First-principles data

Crystal & Space group & Case & Method & Total magnetic moment per cell [μ_B] & Maximum site-projected spin moment [μ_B] \\
\hline
zinc blende GaP & F-43m & neutral missing P atom (VP), 32-atom cell & r2SCAN & 0.995 & 0.064 \\